Calculated properties

compound & symmetry & functional & formation energy per atom [eV atom⁻¹] \\
\hline
Na$_2$CdGeSe$_2$S$_2$ & C2, monoclinic & vdW-DF3-opt1 & -0.79 \\